Computed values

The (0001) surface plane of Au3Ag in #194 (film thickness 7.2 Å) was studied in r2SCAN, where its surface energy per unit area equals 0.84 J/m^2.
Within HSE06, the (100) surface of SmAu2Si2 in I4/mmm (4.3 Å film) (remark: doubtful: it includes the strain energy of another functional's geometry) is found to have a surface energy per unit area of 1.02 J/m^2.
Within LDA, the (100) surface plane of LaAu2Ag2 in #139 (film thickness 6.0 Å) (remark: doubtful: it includes the strain energy of another functional's geometry) is found to have a surface energy per unit area of 1.26 J/m^2.
Within r2SCAN, the (11-20) surface plane of GaAl3AsSb3 in #156 (film thickness 6.4 Å) is found to have a surface energy per unit area of 0.57 J/m^2.
Within r2SCAN+D4+SOC, the (110) surface plane of Ag4CuAl3 in #10 (film thickness 4.9 Å) (remark: doubtful: it includes the strain energy of another functional's geometry) is found to have a surface energy per unit area of 0.97 J/m^2.
The (11-20) surface plane of Sc2NS in #194 (film thickness 8.3 Å) was studied in PBEsol, where its surface energy per unit area equals 1.73 J/m^2.
Within r2SCAN, the (110) surface plane of Ti3GaC in #12 (film thickness 8.9 Å) is found to have a surface energy per unit area of 2.53 J/m^2.
Within PET-OMat-S (machine-learned potential), the (100) surface of BaZn2Bi2 in I4/mmm (5.0 Å film) is found to have a surface energy per unit area of 0.38 J/m^2.